First-principles data

Crystal  Symmetry  System  observed  Theory  Remark  Incompressibility [GPa]
tetragonal Cr$_{8}$TiTaHf$_{2}$  P$\bar{4}$m2  -  -  DFT-PBEsol  -  221
LiSr2AgP2  P-6m2  on the lattice of LiBa2AgP2  -  DFT-PBEsol  -  33
rhombohedral Ga$_{4}$Pd$_{2}$Sc  R$\bar{3}$m  -  -  MACE-MPA-0 (machine-learned potential)  -  91
tetragonal IrScSi$_{3}$  I4mm  -  -  PET-OMat-S (machine-learned potential)  -  128
WGaBiO6  P312  -  -  PET-OMAD-S+D3(BJ) (machine-learned potential)  -  141
orthorhombic SnAg$_{2}$Rb$_{2}$Se$_{4}$  C222  -  -  PET-MAD-S 1.6 (machine-learned potential)  -  17
tetragonal TaTi$_{4}$C$_{5}$  I4/m  at the lattice parameters of Zr$_{4}$TaC$_{5}$  -  DFT-r2SCAN  -  110
ZrPd6Ga  Cmmm  Cmmm order  -  PET-OMat-S (machine-learned potential)  -  153
monoclinic GaAuNa$_{2}$F$_{6}$  C2/m  at the lattice parameters of Ag$_{2}$AuGaF$_{6}$  -  DFT-PBEsol  -  30
monoclinic scandium orthoaluminate (ScAlO$_{3}$)  P2$_{1}$/m  -  ScAlO3 (GdFeO3-type perovskite, Pnma): bulk modulus = 218 GPa (isothermal, from high-pressure compression)  DFT-r2SCAN  -  160
tetragonal AlPt$_{2}$Cr  P4/mmm  at the lattice parameters of CrPt$_{2}$Ga  -  DFT-PBEsol  -  192
rhombohedral Al$_{2}$In$_{2}$ScN$_{5}$  R3m  -  -  PET-OMat-S (machine-learned potential)  -  144
orthorhombic Co$_{5}$Zr  Cmmm  -  -  DFT-PBEsol  -  201
cubic CdNiC$_{6}$N$_{6}$  Fm$\bar{3}$m  -  -  DFT-PBEsol  -  49
monoclinic CoY$_{3}$Te  P2$_{1}$/m  -  -  MACE-MPA-0 (machine-learned potential)  -  57
tetragonal AlZn$_{2}$Hf$_{5}$  I4/mmm  -  -  DFT-r2SCAN  -  113
Nb3TaRu4  P4/mmm  -  -  MACE-MPA-0 (machine-learned potential)  -  190
Bi8CoZnRh2  I4/mmm  -  -  DFT-PBEsol  -  84
rhombohedral Al$_{2}$Ga$_{4}$InN$_{7}$  R3m  -  -  SevenNet-0 (machine-learned potential)  -  178
AuSbTe  C2/c  -  -  PET-OMAD-S (machine-learned potential)  doubtful: it relaxed to a cell whose proportions differ from the given one's by over 8%  38
tetragonal Ag$_{2}$Pd$_{5}$Te  I4mm  -  -  SevenNet-0 (machine-learned potential)  -  112
La3Li2Sn2  Immm  -  -  MACE-MPA-0 (machine-learned potential)  -  36
fcc platinum  -  -  bulk modulus = 278.3 GPa (298 K, isothermal)  DFT-r2SCAN  -  265
tetragonal In$_{3}$Cr$_{4}$Hf  P4/mmm  -  -  DFT-HSE06  doubtful: it relaxed to a cell whose proportions differ from the given one's by over 8%  73
monoclinic MgSr$_{2}$BaTe$_{4}$  P2/m  -  -  MACE-MPA-0 (machine-learned potential)  -  35
triclinic MnBa$_{2}$N$_{3}$  P$\bar{1}$  -  -  PET-OMat-S (machine-learned potential)  -  70
triclinic C$_{10}$H$_{8}$N$_{2}$O$_{2}$Se  P$\bar{1}$  -  -  SevenNet-l3i5+D3(BJ) (machine-learned potential)  -  13
tetragonal GaSr$_{3}$  P4/mmm  -  -  DFT-r2SCAN  -  19
orthorhombic MnPtY  Pmma  -  -  PET-OMat-S (machine-learned potential)  not the ground state; doubtful: it relaxed to a cell whose proportions differ from the given one's by over 8%  67
orthorhombic Cr$_{4}$WV  Pmma  -  -  PET-OMat-S (machine-learned potential)  -  228
Cd2CuHgTe4  Pmm2  -  -  MACE-MPA-0 (machine-learned potential)  -  38
rhombohedral SnEu$_{3}$SeTe$_{3}$  R3m  -  -  MACE-MPA-0 (machine-learned potential)  -  39